Calculated properties

formula; system; theory; remark; result
amorphous In-Ga-Zn-O (In:Ga:Zn = 2:3:1); "O atom (neighbours Ga at 1.89 Å (which has 4 O), Zn at 1.93 Å (3 O), In at 2.24 Å (5 O), In at 2.32 Å (5 O); 3.08 Å from the defect) at an O vacancy with one H 6.0 Å away (charge -1; as H on metal; the missing O was bonded to 1 In and 2 Ga; the metals nearest to the vacant site are In at 2.0 Å, Zn at 2.3 Å, Ga at 2.5 Å, Ga at 3.0 Å and In at 3.1 Å)"; LAK on r2SCAN geometries; "such values missed their lab check; a learned potential made the glass; it may ionize in a larger cell; metals trap two of the electrons, and in HSE06 such forms are almost never as stable as charge +1; the sign means little, as η is near 1"; "C_Q(¹⁷O) 2.56 MHz; electric field gradient asymmetry parameter 0.94"
amorphous Ga-Zn oxide (Ga:Zn = 1:2); O atom (bonded to 3 Ga at 1.84 to 1.96 Å), defect-free, quenched sample 5; DFT (r2SCAN); "such values missed their lab check; a learned potential made the glass"; "C_Q(¹⁷O) 4.24 MHz; electric field gradient asymmetry parameter 0.50"
amorphous In-Ga-Zn-O (In:Ga:Zn = 10:1:1); "O atom (bonded to 4 In; 3.01 Å from the defect) at interstitial H (charge -1; as a hydroxyl; nearest metals In at 2.5 Å, In at 2.7 Å, In at 2.8 Å, Ga at 2.8 Å and Ga at 2.9 Å)"; HSE06 on r2SCAN geometries; "such values missed their lab check; a learned potential made the glass; it may ionize in a larger cell; metals trap two of the electrons, and in HSE06 such forms are almost never as stable as charge +1"; C_Q(¹⁷O) -3.22 MHz
amorphous In-Zn-O with In:Zn = 1:2; "O atom (bonded to 2 In and 2 Zn; 2.81 Å from the defect) at an O vacancy holding one H (charge +1; as H on metal; the missing O was bonded to 2 In and 2 Zn; nearest metals Zn at 1.9 Å, In at 2.0 Å, Zn at 2.3 Å, In at 2.4 Å and Zn at 3.3 Å)"; HSE06 on r2SCAN geometries; "such values missed their lab check; a learned potential made the glass; the sign means little, as η is near 1"; C_Q(¹⁷O) -2.38 MHz
InGaZnO4 (amorphous, quench rate = 3 K/ps); "O atom (bonded to 2 In, 1 Ga and 1 Zn; 3.72 Å from the defect) at interstitial H (charge +1; as a hydroxyl; nearest metals Ga at 2.4 Å, Zn at 2.5 Å, In at 2.9 Å, Zn at 3.0 Å and Ga at 3.3 Å)"; DFT (r2SCAN); "such values missed their lab check; a learned potential made the glass"; "C_Q(¹⁷O) -1.68 MHz; electric field gradient asymmetry parameter 0.60"
amorphous In-Ga-Zn-O (In:Ga:Zn = 5:1:3); "O atom (bonded to 2 In and 2 Zn; 3.82 Å from the defect) at an O vacancy holding one H (charge -1; as H on metal; the missing O was bonded to 2 In and 2 Zn; nearest metals In at 1.7 Å, In at 2.0 Å, Zn at 2.3 Å, Zn at 2.9 Å and Ga at 3.6 Å)"; DFT (r2SCAN); "such values missed their lab check; a learned potential made the glass; it may ionize in a larger cell; metals trap two of the electrons, and in HSE06 such forms are almost never as stable as charge +1"; "C_Q(¹⁷O) -1.99 MHz; electric field gradient asymmetry parameter 0.69"
amorphous In-Zn-O with In:Zn = 1:3; "O atom (bonded to 1 In and 3 Zn; 3.02 Å from the defect) at an O vacancy (charge 0; the missing O was bonded to 1 In and 3 Zn; nearest metals Zn at 1.6 Å, Zn at 1.8 Å, Zn at 1.8 Å, In at 2.6 Å and Zn at 3.1 Å)"; DFT (r2SCAN); "such values missed their lab check; a learned potential made the glass"; "C_Q(¹⁷O) 2.63 MHz; electric field gradient asymmetry parameter 0.74"
amorphous Ga-Zn-O with Ga:Zn = 2:1; "O atom (bonded to 1 Ga and 3 Zn; 3.45 Å from the defect) at an O vacancy with one H 3.0 Å away (charge -1; as H on metal; the missing O was bonded to 2 Ga and 2 Zn; the metals nearest to the vacant site are Ga at 1.1 Å, Ga at 1.7 Å, Zn at 2.5 Å, Ga at 3.2 Å and Zn at 3.4 Å)"; HSE06 on r2SCAN geometries; "such values missed their lab check; a learned potential made the glass; metals trap two of the electrons; includes a lasting rearrangement of the glass; the sign means little, as η is near 1"; C_Q(¹⁷O) 3.79 MHz
amorphous In-Ga-O with In:Ga = 2:1; "O atom (bonded to 2 In and 1 Ga; 3.96 Å from the defect) at two interstitial H from a split H2 (charge 0; as one H on metal and a hydroxyl; the metals nearest to either H are In at 1.8 Å, Ga at 2.6 Å, In at 2.7 Å, In at 2.7 Å and In at 2.8 Å)"; LAK on r2SCAN geometries; "such values missed their lab check; a learned potential made the glass"; C_Q(¹⁷O) 5.45 MHz
amorphous In-Ga-Zn-O (In:Ga:Zn = 1:3:6); "O atom (bonded to 2 Ga and 2 Zn; 2.98 Å from the defect) at an O vacancy holding one H (charge +1; as H on metal; the missing O was bonded to 2 Ga and 2 Zn; nearest metals Zn at 1.8 Å, Ga at 1.9 Å, Ga at 2.4 Å, Zn at 2.4 Å and Ga at 3.5 Å)"; LAK on r2SCAN geometries; "such values missed their lab check; a learned potential made the glass"; C_Q(¹⁷O) -1.88 MHz
amorphous In-Ga-Zn-O (In:Ga:Zn = 3:1:2); "O atom (bonded to 3 In and 1 Ga; 3.32 Å from the defect) at interstitial H (charge +1; as a hydroxyl; nearest metals Zn at 2.5 Å, In at 2.5 Å, In at 2.8 Å, In at 2.9 Å and Ga at 2.9 Å)"; HSE06 on r2SCAN geometries; "such values missed their lab check; a learned potential made the glass"; C_Q(¹⁷O) 3.44 MHz
amorphous In-Ga-O with In:Ga = 1:2; "O atom (bonded to 2 In and 1 Ga; 2.91 Å from the defect) at interstitial H (charge +1; as a hydroxyl; nearest metals Ga at 2.5 Å, In at 2.6 Å, Ga at 2.6 Å, In at 2.7 Å and In at 2.9 Å)"; HSE06 on r2SCAN geometries; "such values missed their lab check; a learned potential made the glass"; C_Q(¹⁷O) 4.69 MHz
amorphous In-Ga-Zn-O (In:Ga:Zn = 2:1:2); "O atom (bonded to 1 In, 1 Ga and 1 Zn; 3.25 Å from the defect) at an O vacancy with one H 2.2 Å away (charge -1; as H on metal; the missing O was bonded to 3 In and 1 Ga; the metals nearest to the vacant site are Ga at 1.6 Å, In at 2.2 Å, In at 2.5 Å, In at 2.5 Å and Ga at 3.4 Å)"; LAK on r2SCAN geometries; "such values missed their lab check; a learned potential made the glass; it may ionize in a larger cell; metals trap two of the electrons, and in HSE06 such forms are almost never as stable as charge +1"; C_Q(¹⁷O) 4.71 MHz
amorphous Ga-Zn-O with Ga:Zn = 5:1; "O atom (bonded to 1 Ga and 2 Zn; 3.42 Å from the defect) at interstitial H (charge -1; as a hydroxyl; nearest metals Ga at 2.5 Å, Ga at 2.8 Å, Ga at 2.8 Å, Ga at 2.8 Å and Zn at 3.2 Å)"; DFT (r2SCAN); "such values missed their lab check; a learned potential made the glass; metals trap two of the electrons"; "C_Q(¹⁷O) 5.39 MHz; electric field gradient asymmetry parameter 0.67"
amorphous In-Zn-O with In:Zn = 5:1; "O atom (bonded to 4 In; to 3 In without the defect; 2.89 Å from the defect) at interstitial H (charge -1; as H on metal; nearest metals Zn at 1.8 Å, In at 2.0 Å, In at 3.3 Å, In at 3.3 Å and In at 3.4 Å)"; HSE06 on r2SCAN geometries; "such values missed their lab check; a learned potential made the glass; usually not the lowest form at this charge"; C_Q(¹⁷O) 3.32 MHz
amorphous In-Ga-O with In:Ga = 1:1; "O atom (bonded to 2 In and 1 Ga; 3.18 Å from the defect) at an O vacancy (charge +2; the missing O was bonded to 1 In and 2 Ga; nearest metals Ga at 1.8 Å, Ga at 2.3 Å, In at 2.5 Å, In at 3.1 Å and In at 3.4 Å)"; HSE06 on r2SCAN geometries; "such values missed their lab check; a learned potential made the glass; the sign means little, as η is near 1"; C_Q(¹⁷O) -4.73 MHz
amorphous Ga2O3; "O atom (bonded to 3 Ga; 2.76 Å from the defect) at an O vacancy holding two H (charge 0; as two H on metals; the missing O was bonded to 3 Ga; nearest metals Ga at 1.8 Å, Ga at 1.9 Å, Ga at 2.0 Å, Ga at 2.8 Å and Ga at 3.2 Å)"; LAK on r2SCAN geometries; "such values missed their lab check; a learned potential made the glass"; C_Q(¹⁷O) 5.39 MHz
amorphous In-Ga-Zn-O (In:Ga:Zn = 1:1:4); "O atom (bonded to 4 Zn; 3.94 Å from the defect) at interstitial H (charge -1; as a hydroxyl; nearest metals Zn at 2.3 Å, Zn at 2.7 Å, Zn at 2.7 Å, Ga at 2.8 Å and In at 2.8 Å)"; HSE06 on r2SCAN geometries; "such values missed their lab check; a learned potential made the glass; metals trap two of the electrons, and in HSE06 such forms are almost never as stable as charge +1; includes a lasting rearrangement of the glass"; C_Q(¹⁷O) -1.10 MHz
amorphous In-Ga-Zn oxide (In:Ga:Zn = 2:1:1); "O atom (bonded to 1 In and 2 Ga; 3.41 Å from the defect) at interstitial H (charge -1; as a hydroxyl; nearest metals Ga at 2.4 Å, In at 2.5 Å, Ga at 2.7 Å, Zn at 2.7 Å and In at 2.7 Å)"; HSE06 on r2SCAN geometries; "such values missed their lab check; a learned potential made the glass; metals trap two of the electrons, and in HSE06 such forms are almost never as stable as charge +1; includes a lasting rearrangement of the glass"; C_Q(¹⁷O) -4.14 MHz
amorphous In-Ga-Zn-O (In:Ga:Zn = 1:4:1); "O atom (bonded to 3 Ga; 2.59 Å from the defect) at an O vacancy holding one H (charge +1; as H on metal; the missing O was bonded to 2 Ga and 1 Zn; nearest metals Ga at 1.7 Å, Ga at 2.2 Å, Zn at 2.7 Å, Ga at 2.9 Å and Ga at 3.5 Å)"; HSE06 on r2SCAN geometries; "such values missed their lab check; a learned potential made the glass"; C_Q(¹⁷O) 4.67 MHz
amorphous In-Ga-Zn oxide (In:Ga:Zn = 1:2:1); "O atom (bonded to 1 In and 2 Ga; 1.61 Å from the defect) at interstitial H (charge +1; as a hydroxyl; nearest metals Ga at 2.4 Å, Ga at 2.5 Å, In at 2.6 Å, Ga at 2.7 Å and In at 3.0 Å)"; LAK on r2SCAN geometries; "such values missed their lab check; a learned potential made the glass"; C_Q(¹⁷O) 3.37 MHz
amorphous In-Ga-Zn oxide (In:Ga:Zn = 5:1:6); "O atom (bonded to 1 In and 3 Zn; to 1 In and 2 Zn without the defect; 3.84 Å from the defect) at interstitial H (charge +1; as a hydroxyl; nearest metals Zn at 2.4 Å, Zn at 2.4 Å, In at 2.6 Å, Ga at 2.7 Å and In at 2.9 Å)"; HSE06 on r2SCAN geometries; "such values missed their lab check; a learned potential made the glass"; C_Q(¹⁷O) 1.85 MHz
amorphous In-Ga-O with In:Ga = 1:5; O atom (bonded to 1 In and 2 Ga at 1.82 to 2.08 Å) (the higher in coupling of 2 such), quenched, defect-free, sample ID 5; DFT (r2SCAN); "such values missed their lab check; a learned potential made the glass"; "C_Q(¹⁷O) 5.28 MHz; electric field gradient asymmetry parameter 0.56"
amorphous In-Ga-Zn-O (In:Ga:Zn = 1:1:2); "O atom (bonded to 1 In and 2 Ga; 3.49 Å from the defect) at two interstitial H from a split H2 (charge 0; as one H on metal and a hydroxyl; the metals nearest to either H are Zn at 1.6 Å, Zn at 2.5 Å, In at 2.6 Å, In at 2.6 Å and In at 2.8 Å)"; LAK on r2SCAN geometries; "such values missed their lab check; a learned potential made the glass"; C_Q(¹⁷O) 5.97 MHz
amorphous In-Zn-O with In:Zn = 2:1; "O atom (bonded to 1 In and 2 Zn; 3.71 Å from the defect) at interstitial H (charge -1; as a hydroxyl; nearest metals Zn at 2.4 Å, In at 2.8 Å, In at 2.9 Å, In at 3.0 Å and In at 3.1 Å)"; DFT (r2SCAN); "such values missed their lab check; a learned potential made the glass; metals trap two of the electrons, and in HSE06 such forms are almost never as stable as charge +1; the sign means little, as η is near 1"; "C_Q(¹⁷O) 1.89 MHz; electric field gradient asymmetry parameter 0.92"
amorphous Ga-Zn-O with Ga:Zn = 1:1; "O atom (bonded to 2 Ga and 1 Zn; 2.91 Å from the defect) at an O vacancy holding two H (charge 0; as two H on metals; the missing O was bonded to 1 Ga and 2 Zn; nearest metals Ga at 1.8 Å, Zn at 2.0 Å, Zn at 2.1 Å, Zn at 2.8 Å and Zn at 3.7 Å)"; HSE06 on r2SCAN geometries; "such values missed their lab check; a learned potential made the glass"; C_Q(¹⁷O) 4.95 MHz
amorphous In-Zn oxide (In:Zn = 1:5); "O atom (of a hydroxyl; neighbours Zn at 1.96 Å (which has 3 O), Zn at 2.02 Å (4 O), Zn at 2.04 Å (4 O); H at 1.026 Å; 1.03 Å from the defect) at an O vacancy holding two H (charge +2; as one H on metal and a hydroxyl; the missing O was bonded to 4 Zn; nearest metals Zn at 1.7 Å, Zn at 2.0 Å, Zn at 2.2 Å, Zn at 2.6 Å and In at 3.1 Å)"; LAK on r2SCAN geometries; "such values missed their lab check; a learned potential made the glass; includes a lasting rearrangement of the glass"; "C_Q(¹⁷O) 3.47 MHz; electric field gradient asymmetry parameter 0.85"
amorphous In-Zn oxide (In:Zn = 1:1); "O atom (bonded to 2 In and 2 Zn; 3.90 Å from the defect) at interstitial H (charge +1; as a hydroxyl; nearest metals Zn at 2.5 Å, Zn at 2.5 Å, In at 2.6 Å, Zn at 2.9 Å and Zn at 2.9 Å)"; HSE06 on r2SCAN geometries; "such values missed their lab check; a learned potential made the glass"; C_Q(¹⁷O) -1.53 MHz
amorphous In-Ga-Zn-O (In:Ga:Zn = 3:2:1); "O atom (bonded to 1 In, 1 Ga and 2 Zn; 3.09 Å from the defect) at an O vacancy (charge 0; the missing O was bonded to 3 In and 1 Zn; nearest metals In at 1.9 Å, Zn at 1.9 Å, In at 2.1 Å, In at 3.2 Å and Zn at 3.5 Å)"; LAK on r2SCAN geometries; "such values missed their lab check; a learned potential made the glass; it may ionize in a larger cell"; C_Q(¹⁷O) 2.21 MHz
amorphous In-Ga-Zn-O (In:Ga:Zn = 1:3:2); "O atom (bonded to 1 In, 1 Ga and 1 Zn; 3.72 Å from the defect) at interstitial H (charge -1; as H on metal; nearest metals Ga at 1.8 Å, In at 2.1 Å, Ga at 2.5 Å, Zn at 2.6 Å and Ga at 2.6 Å)"; DFT (r2SCAN); "such values missed their lab check; a learned potential made the glass; usually not the lowest form at this charge"; "C_Q(¹⁷O) 4.02 MHz; electric field gradient asymmetry parameter 0.74"